Calculated properties

C2NbTi in Pmmn
functional: DFT-PBEsol
phonon-limited resistivity at 300 K: 17.9 μΩ cm

C2TaZr in R-3m
functional: DFT-PBEsol
phonon-limited resistivity at 300 K: 15.4 μΩ cm

Au2HfTi in P4mm
functional: DFT-r2SCAN
phonon-limited resistivity at 300 K: 17.7 μΩ cm

AgMgSc2 in Fm-3m
functional: DFT-r2SCAN
phonon-limited resistivity at 300 K: 30.0 μΩ cm

LaPd2Al in P63/mmc
functional: DFT-PBEsol
phonon-limited resistivity at 300 K: 18.8 μΩ cm

AlNb in Cmmm
functional: DFT-r2SCAN
phonon-limited resistivity at 300 K: 10.0 μΩ cm

RuTa2 in I4/mmm
functional: DFT-r2SCAN
phonon-limited resistivity at 300 K: 44.9 μΩ cm

GeSi7Ta4 in P4mm
functional: DFT-r2SCAN
phonon-limited resistivity at 300 K: 10.4 μΩ cm